We ran DFT-HSE06 on Cs2GeCl5I (space group I4mm) and found that its calculated smallest direct gap is 2.204 eV.
We ran M08-HX on Sr3Sc2O5S (space group P4/mmm) (+1.5% biaxial strain in the (001) plane) and found that its calculated smallest direct gap is 6.791 eV.